Computed values

Within HSE06, the BeGeN2 (100) surface (Pna21) (thickness t = 10.3 Å) is found to have a mean distance to the nearest neighbour of 1.715 Å, a distance between the film's outermost nuclei of 8.505 Å and a shortest distance between two atoms of 1.562 Å.
the Y3RhGa3Si2 (10-10) surface (P-62m) (thickness t = 11.8 Å) was studied in r2SCAN, where its mean distance to the nearest neighbour equals 2.685 Å, its distance between the film's outermost nuclei equals 10.62 Å and its shortest distance between two atoms equals 2.590 Å.
Within r2SCAN, the antifluorite magnesium germanide (111) surface (Fm-3m) (thickness t = 3.7 Å) is found to have a mean distance to the nearest neighbour of 2.705 Å, a distance between the film's outermost nuclei of 1.535 Å and a shortest distance between two atoms of 2.705 Å.
the TiNbSb (100) surface (I4mm) (thickness t = 5.3 Å) was studied in r2SCAN, where its mean distance to the nearest neighbour equals 2.709 Å, its distance between the film's outermost nuclei equals 3.946 Å and its shortest distance between two atoms equals 2.577 Å.
the Cs2TlAs (010) surface (P21/m) (thickness t = 5.0 Å) was studied in HSE06, where its mean distance to the nearest neighbour equals 3.139 Å, its distance between the film's outermost nuclei equals 4.173 Å and its shortest distance between two atoms equals 2.822 Å.
Within r2SCAN, the PdIn2 (111) surface (Fm-3m) (thickness t = 18.3 Å) is found to have a mean distance to the nearest neighbour of 2.758 Å, a distance between the film's outermost nuclei of 16.47 Å and a shortest distance between two atoms of 2.748 Å.
the Rb2HgGeSe4 (100) surface (I-4) (thickness t = 3.9 Å) was studied in HSE06, where its mean distance to the nearest neighbour equals 2.651 Å, its distance between the film's outermost nuclei equals 3.345 Å and its shortest distance between two atoms equals 2.289 Å.
the VWGeSi3 (110) surface (P4mm) (thickness t = 11.3 Å) was studied in r2SCAN, where its mean distance to the nearest neighbour equals 2.510 Å, its distance between the film's outermost nuclei equals 9.503 Å and its shortest distance between two atoms equals 2.378 Å.